Simulation summary

## C4 K2 N4 Pt1 [Pccn, No. 56]
r2SCAN meta-GGA results
hole eff. mass (c direction): 0.28 m₀

## Cr2 V5 W2 [P-1, No. 2]
r2SCAN meta-GGA results
ΔHf: 0.02 eV/atom

## Sr2ZnSnN [P21/m]
r2SCAN+rVV10 results
real dielectric function ε1(633 nm): 4.8
Im(ε) at 633 nm: 8.6

## C1 La3 Sb1 [Pm-3m, No. 221]
r2SCAN+rVV10 results
electron occupation of the 5d subshell per lanthanum atom: 2.1
electron occupation of the 4f subshell per lanthanum atom: 0.2
EF-referenced center of mass of the occupied La 4f partial DOS: -1.56 eV
electron occupation of the 2p subshell per carbon atom: 3.0
EF-referenced center of mass of the occupied C 2p partial DOS: -2.03 eV
electron occupation of the 5s subshell per antimony atom: 1.5

## C26H34N4O6S2 [P-1, No. 2]
r2SCAN + SOC results
spin splitting of the valence band: 0.00 meV
linear spin-splitting coefficient for holes: 0.00 eV Å
conduction-band spin splitting Δc: 0.00 meV
spin-splitting parameter α of the conduction band: 0.00 eV Å

## Ag2S2O7 [P-1]
r2SCAN meta-GGA results
Eg (r2SCAN, no SOC): 2.99 eV

## Ni3Ga2Al2 [R-3m]
r2SCAN meta-GGA results
average Bader charge of Ni: -1.38 e
average Bader charge of Ga: 0.21 e
average Bader charge of Al: 1.87 e

## Ru3 Sc2 W1 [Cmmm, No. 65]
r2SCAN meta-GGA results
C11: 325 GPa
C12: 145 GPa
C13: 96.0 GPa
C22: 325 GPa
C23: 123 GPa
C33: 368 GPa

## C20H28AuS6 [P-1, No. 2]
r2SCAN+rVV10 results
ΔHf: -0.08 eV/atom

## C2 La4 S1 [R-3m, No. 166]
r2SCAN+rVV10 results
EF-referenced center of mass of the occupied S 3p partial DOS: -4.13 eV

## B1 Ni2 Rh1 Y1 [P4/mmm, No. 123]
r2SCAN meta-GGA results
cell volume per atom: 13.4 Å³/atom

## Ba1 Cd1 Sb2 Sr1 [Cmc21, No. 36]
r2SCAN+rVV10 results
valence-band separation Ev1 − Ev2: 0.00 eV